Calculated properties

Calculations on holes in the valence band of ordered BaTe₀.₅Se₁.₅ in Immm, orthorhombic with r2SCAN + spin-orbit coupling (remark: The undoped crystal's own electrons and holes change the coefficient by 10 μV/K or more up to 10²¹ per cm³ at 300 K, up to 10²¹ at 600 K and up to 10²¹ at 900 K, and the second set's often at heavier doping and lower temperature too. Those values, of which some even have their sign reversed, hang on the overlap, and on giving electrons and holes the same relaxation time. r2SCAN can close a real gap. HSE06 gives these bands no gap) yield a Seebeck coefficient at 900 K (doping 1e+19 per cm³) of -3 μV/K. Calculations on free carriers (electrons) in Ca₃(PO₄)₂ in R3̄m, rhombohedral with HSE06 + spin-orbit coupling yield a Seebeck coefficient at 900 K (doping 1e+18 per cm³) of -691 μV/K, a Seebeck coefficient at 900 K (doping 1e+19 per cm³) of -494 μV/K, a Seebeck coefficient at 900 K (doping 1e+20 per cm³) of -307 μV/K and a Seebeck coefficient at 900 K (doping 1e+21 per cm³) of -152 μV/K. With HSE06 + spin-orbit coupling, we obtain for electrons in Cu2S in P43212 a Seebeck coefficient at 900 K (doping 1e+19 per cm³) of -341 μV/K and a Seebeck coefficient at 900 K (doping 1e+21 per cm³) of -103 μV/K. With HSE06 + spin-orbit coupling, we obtain for holes in the valence band of MgNiO₃ in R3̄, rhombohedral (remark: The holes are so heavy that they may hop rather than move in bands, which the calculation assumes) a Seebeck coefficient at 900 K (doping 1e+18 per cm³) of 931 μV/K, a Seebeck coefficient at 900 K (doping 1e+19 per cm³) of 733 μV/K, a Seebeck coefficient at 900 K (doping 1e+20 per cm³) of 534 μV/K and a Seebeck coefficient at 900 K (doping 1e+21 per cm³) of 335 μV/K. With HSE06 + spin-orbit coupling, we obtain for holes in the valence band of Zn₄B₆O₁₂Se in I4̄3m, cubic a Seebeck coefficient at 900 K (doping 1e+18 per cm³) of 851 μV/K, a Seebeck coefficient at 900 K (doping 1e+19 per cm³) of 653 μV/K, a Seebeck coefficient at 900 K (doping 1e+20 per cm³) of 455 μV/K and a Seebeck coefficient at 900 K (doping 1e+21 per cm³) of 256 μV/K. Calculations on holes in Rb2Pd3S4 in Fmmm with HSE06 + spin-orbit coupling yield a Seebeck coefficient at 900 K (doping 1e+18 per cm³) of 772 μV/K, a Seebeck coefficient at 900 K (doping 1e+19 per cm³) of 574 μV/K, a Seebeck coefficient at 900 K (doping 1e+20 per cm³) of 375 μV/K and a Seebeck coefficient at 900 K (doping 1e+21 per cm³) of 176 μV/K. Calculations on holes in the valence band of 4H-ZnS in P6₃mc, hexagonal with HSE06 + spin-orbit coupling yield a Seebeck coefficient at 900 K (doping 1e+18 per cm³) of 719 μV/K, a Seebeck coefficient at 900 K (doping 1e+19 per cm³) of 521 μV/K, a Seebeck coefficient at 900 K (doping 1e+20 per cm³) of 325 μV/K and a Seebeck coefficient at 900 K (doping 1e+21 per cm³) of 146 μV/K. With r2SCAN + spin-orbit coupling, we obtain for holes in MoNiP2 in P63/mmc (remark: The undoped crystal's own electrons and holes change the coefficient by 10 μV/K or more up to 10²¹ per cm³ at 300 K, up to 10²¹ at 600 K and up to 10²¹ at 900 K, and the second set's often at heavier doping and lower temperature too. Those values, of which some even have their sign reversed, hang on the overlap, and on giving electrons and holes the same relaxation time. r2SCAN can close a real gap. HSE06 gives these bands no gap) a Seebeck coefficient at 900 K (doping 1e+18 per cm³) of -5 μV/K and a Seebeck coefficient at 900 K (doping 1e+19 per cm³) of -5 μV/K. With HSE06 + spin-orbit coupling, we obtain for free carriers (electrons) in MgOs₃B₄ in Cmcm, orthorhombic a Seebeck coefficient at 900 K (doping 1e+18 per cm³) of -2 μV/K, a Seebeck coefficient at 900 K (doping 1e+19 per cm³) of -2 μV/K and a Seebeck coefficient at 900 K (doping 1e+20 per cm³) of -2 μV/K. With r2SCAN + spin-orbit coupling, we obtain for electrons in Sr2InF7 in P21/c a Seebeck coefficient at 900 K (doping 1e+21 per cm³) of -51 μV/K. Calculations on holes in the valence band of CsBeF₃ in Pnma, orthorhombic with HSE06 + spin-orbit coupling (remark: The holes are so heavy that they may hop rather than move in bands, which the calculation assumes) yield a Seebeck coefficient at 900 K (doping 1e+18 per cm³) of 881 μV/K, a Seebeck coefficient at 900 K (doping 1e+19 per cm³) of 682 μV/K, a Seebeck coefficient at 900 K (doping 1e+20 per cm³) of 484 μV/K and a Seebeck coefficient at 900 K (doping 1e+21 per cm³) of 286 μV/K. With HSE06 + spin-orbit coupling, we obtain for free carriers (electrons) in BeS in P6₃mc, hexagonal a Seebeck coefficient at 900 K (doping 1e+18 per cm³) of -612 μV/K, a Seebeck coefficient at 900 K (doping 1e+19 per cm³) of -414 μV/K, a Seebeck coefficient at 900 K (doping 1e+20 per cm³) of -220 μV/K and a Seebeck coefficient at 900 K (doping 1e+21 per cm³) of -76 μV/K. Calculations on holes in the valence band of Tl₆TeO₁₂ in R3̄, rhombohedral with HSE06 + spin-orbit coupling (remark: The holes are so heavy that they may hop rather than move in bands, which the calculation assumes) yield a Seebeck coefficient at 900 K (doping 1e+18 per cm³) of -409 μV/K, a Seebeck coefficient at 900 K (doping 1e+19 per cm³) of 134 μV/K, a Seebeck coefficient at 900 K (doping 1e+20 per cm³) of 440 μV/K and a Seebeck coefficient at 900 K (doping 1e+21 per cm³) of 251 μV/K. With HSE06 + spin-orbit coupling, we obtain for electrons in CaF2 in Pnma a Seebeck coefficient at 900 K (doping 1e+18 per cm³) of -560 μV/K, a Seebeck coefficient at 900 K (doping 1e+19 per cm³) of -362 μV/K, a Seebeck coefficient at 900 K (doping 1e+20 per cm³) of -178 μV/K and a Seebeck coefficient at 900 K (doping 1e+21 per cm³) of -72 μV/K. With r2SCAN + spin-orbit coupling, we obtain for holes in the valence band of CaBi₂O₅ in Cmcm, orthorhombic (remark: The undoped crystal's own electrons and holes change the coefficient by 10 μV/K or more up to 10²¹ per cm³ at 300 K, up to 10²¹ at 600 K and up to 10²¹ at 900 K, and the second set's often at heavier doping and lower temperature too. Those values, of which some even have their sign reversed, hang on the overlap, and on giving electrons and holes the same relaxation time. r2SCAN can close a real gap. HSE06 gives these bands no gap) a Seebeck coefficient at 900 K (doping 1e+21 per cm³) of -9 μV/K. With r2SCAN + spin-orbit coupling, we obtain for free carriers (electrons) in Ru₄Al₃B₂ in P4/mmm, tetragonal (remark: The undoped crystal's own electrons and holes change the coefficient by 10 μV/K or more up to 10²¹ per cm³ at 300 K, up to 10²¹ at 600 K and up to 10²¹ at 900 K, and the second set's often at heavier doping and lower temperature too. Those values, of which some even have their sign reversed, hang on the overlap, and on giving electrons and holes the same relaxation time. r2SCAN can close a real gap. HSE06 gives these bands no gap) a Seebeck coefficient at 900 K (doping 1e+18 per cm³) of 8 μV/K, a Seebeck coefficient at 900 K (doping 1e+19 per cm³) of 8 μV/K, a Seebeck coefficient at 900 K (doping 1e+20 per cm³) of 8 μV/K and a Seebeck coefficient at 900 K (doping 1e+21 per cm³) of 8 μV/K.